Computed values

Task: estimate the DFT-r2SCAN result for ScAlIn2O6 (R3, No. 146) (remark: doubtful: it includes the strain energy of another functional's geometry).
Answer: energy of mixing ΔE_mix (reference states: ScAl3O6 and ScIn3O6, both in space group R3) 20.72 meV per atom